Computed values

Calculations on Au1 Fe3 O1 in Cmcm with PBEsol yield a density of states within about 0.4 eV of the Fermi level of 0.700 states/eV per atom, a spin polarisation near the Fermi level of -46.30 % and a largest spin moment on one atom of 2.824 μB.

With MS2, we obtain for ordered Ta1.5Nb1.5Pt in R32 a density of states within about 0.4 eV of the Fermi level of 1.002 states/eV per atom.

With HSE12, we obtain for Al2 N2 Ta1 Ti3 in P3m1 a density of states within about 0.4 eV of the Fermi level of 0.296 states/eV per atom.

Calculations on a neutral N vacancy (next to 3 Nb and 3 Zr) in HfZrNb2N4 in P-6m2 (32-atom cell) with PBEsol yield a density of states within about 0.4 eV of the Fermi level of 0.378 states/eV per atom.

With rev-vdW-DF2, we obtain for Hf2Ta2SSe7 in P3m1 a density of states within about 0.4 eV of the Fermi level of 0.365 states/eV per atom.

With HISS, we obtain for a neutral Sc vacancy (6-fold site) in Sc6InS4 in P21/m (44-atom cell) a density of states within about 0.4 eV of the Fermi level of 0.382 states/eV per atom.

Calculations on a neutral tellurium vacancy (site 1 of 4) in Pt3 Te8 Ti1 in P-3m1 (36-atom cell) with rVV10 yield a density of states within about 0.4 eV of the Fermi level of 0.564 states/eV per atom.

With r2SCAN, we obtain for Mo1 Nb7 in I4/mmm a density of states within about 0.4 eV of the Fermi level of 1.243 states/eV per atom.

Calculations on a neutral oxygen vacancy in Bi1 Mg2 O4 in I41/amd (28-atom cell) with r2SCAN yield a density of states within about 0.4 eV of the Fermi level of 0.195 states/eV per atom.

With r2SCAN, we obtain for Ag1 Al3 Au2 La12 Zn6 in C2 a density of states within about 0.4 eV of the Fermi level of 0.839 states/eV per atom and an energy of mixing from La4AgZn2Al and La4AuZn2Al in the C2/m structure of -0.978 meV/atom.

Calculations on platinum substituting for gold in Au1 Ba2 Sn3 in Fmmm (1 in 4) with r2SCAN+SOC yield a density of states within about 0.4 eV of the Fermi level of 0.384 states/eV per atom.

With rev-vdW-DF2, we obtain for tin substituting for bismuth (site 2 of 2) in Bi1 O6 Sr3 in R-3 (1 in 4) a density of states within about 0.4 eV of the Fermi level of 1.020 states/eV per atom.

With PBEsol, we obtain for Cd4 Pb1 Te5 in I4/m a density of states within about 0.4 eV of the Fermi level of 0.304 states/eV per atom.

With LDA, we obtain for C2 Hf3 N2 Ta1 in Cmmm a density of states within about 0.4 eV of the Fermi level of 0.280 states/eV per atom.

Calculations on a neutral tantalum vacancy (site 2 of 2) in N5 Ta4 V1 in P-6m2 (40-atom cell) with PBEsol yield a density of states within about 0.4 eV of the Fermi level of 0.220 states/eV per atom, a spin polarisation near the Fermi level of 2.39 %, a net spin moment of the cell of 0.442 μB and a largest spin moment on one atom of 0.046 μB.

With r2SCAN, we obtain for Mg4Hf2Zr2Cu3AgIn4 in Cmm2 (remark: doubtful) a density of states within about 0.4 eV of the Fermi level of 0.429 states/eV per atom.

With PBEsol, we obtain for Cu6 La2 P3 in P31m a density of states within about 0.4 eV of the Fermi level of 0.411 states/eV per atom.

With PBEsol, we obtain for Sc substituting for Ti in TiTa2W5 in I4/mmm (1 in 4) a density of states within about 0.4 eV of the Fermi level of 0.853 states/eV per atom.

With MS0, we obtain for calcium substituting for molybdenum in As2 Mo1 in C2/m (1 in 12) a density of states within about 0.4 eV of the Fermi level of 0.364 states/eV per atom.

With PBEsol, we obtain for a neutral carbon interstitial in Ca2 Ga1 In8 in P4/mmm (33-atom cell) (remark: doubtful: it relaxed to a cell whose proportions differ from the given one's by over 8%) a density of states within about 0.4 eV of the Fermi level of 0.439 states/eV per atom.

With rSCAN, we obtain for Ga1 In8 Pt3 in Pm-3m a density of states within about 0.4 eV of the Fermi level of 0.322 states/eV per atom.

Calculations on cadmium substituting for silver in Ag3 Pt1 in Pm-3m (1 in 24) with r2SCAN (remark: doubtful: the k-mesh, or the interpolation on it, may be too coarse) yield a density of states within about 0.4 eV of the Fermi level of 0.257 states/eV per atom.

Calculations on Cu1 Ni1 Ta1 Zn1 in F-43m with r2SCAN yield a density of states within about 0.4 eV of the Fermi level of 0.425 states/eV per atom.

Calculations on platinum substituting for cobalt in full-Heusler Co2FeSi (1 in 16) with HSE06 yield a density of states within about 0.4 eV of the Fermi level of 0.115 states/eV per atom, a spin polarisation near the Fermi level of 99.57 %, a net spin moment of the cell of 49 μB and a largest spin moment on one atom of 3.373 μB.